Calculated properties

Q: What does PBEsol+DMFT give for tetragonal ZrTa$_2$Fe$_3$ (P4/mmm, #123)?
A: The largest paramagnetic-state d-shell local moment at long times is 0.719 μ_B, the largest instantaneous d-electron local moment is 1.830 μ_B and the QP mass enhancement is 1.952.

Task: estimate the PBEsol+DMFT result for a (10$\bar{1}$1) slab of Mo$_2$O$_3$ (thickness ~10 Å, S replacing the outermost O atoms).
Answer: largest paramagnetic-state d-shell local moment at long times 0.217 μ_B, largest instantaneous d-electron local moment 1.727 μ_B and QP mass enhancement 1.230

Task: estimate the PBEsol+DMFT result for a neutral Cu vacancy in CuCoNiS4 (Imma) (28-atom cell).
Answer: largest paramagnetic-state d-shell local moment at long times 0.064 μ_B and largest instantaneous d-electron local moment 1.316 μ_B

Q: What does PBEsol+DMFT give for tetragonal Ru$_3$NiAl$_4$ (I4/mmm, #139)?
A: The largest paramagnetic-state d-shell local moment at long times is 0.102 μ_B and the largest instantaneous d-electron local moment is 1.371 μ_B.

Task: estimate the PBEsol+DMFT result for a neutral Mg-on-Co antisite in MgRhCoSi (F-43m) (32-atom cell).
Answer: largest paramagnetic-state d-shell local moment at long times 0.260 μ_B and largest instantaneous d-electron local moment 1.343 μ_B

Q: What does PBEsol+DMFT give for Sr2TiMoO6 (P4/mmm)?
A: The largest paramagnetic-state d-shell local moment at long times is 0.995 μ_B, the largest instantaneous d-electron local moment is 1.881 μ_B and the QP mass enhancement is 2.014.

Task: estimate the PBEsol+DMFT result for Ga substituting for Pt in CoPt3 (Pm-3m) (8.33% Ga).
Answer: largest paramagnetic-state d-shell local moment at long times 1.578 μ_B and largest instantaneous d-electron local moment 1.895 μ_B

Task: estimate the PBEsol+DMFT result for a (010) slab of WMnAl2O8 (Cmmm) (9.7 Å thin film).
Answer: largest paramagnetic-state d-shell local moment at long times 2.974 μ_B and largest instantaneous d-electron local moment 3.179 μ_B

Q: What does PBEsol+DMFT give for the neutral point defect Vac$_{\mathrm{O}}$ (site 5 of 5) in tetragonal Cu$_8$O$_7$ (I$\bar{4}$m2, #119) (calculated in a cell of 30 atoms)?
A: The largest paramagnetic-state d-shell local moment at long times is 0.827 μ_B and the largest instantaneous d-electron local moment is 0.951 μ_B.

Q: What does PBEsol+DMFT give for the point defect Cu$_{\mathrm{Ta}}$ (site 2 of 2) in 4H(b)-TaSe$_2$ (1 out of 12)?
A: The largest paramagnetic-state d-shell local moment at long times is 0.011 μ_B and the largest instantaneous d-electron local moment is 0.323 μ_B.

Task: estimate the PBEsol+DMFT result for Mo substituting for Al in zinc-blende AlP (F-43m) (1 in 27).
Answer: largest paramagnetic-state d-shell local moment at long times 1.835 μ_B and largest instantaneous d-electron local moment 2.362 μ_B

Task: estimate the PBEsol+DMFT result for a (110)-oriented tetragonal RhCo$_2$Ni surface (P4mm, #99) (slab thickness = 3.6 Å).
Answer: largest paramagnetic-state d-shell local moment at long times 1.588 μ_B, largest instantaneous d-electron local moment 1.870 μ_B and QP mass enhancement 4.914